crystal, symmetry, system, theory, atomic volume [Å3/atom]
Al1 La2 O6 Sc1, P4/mmm, under 1.5 GPa, SevenNet-0 (machine-learned potential), 12.2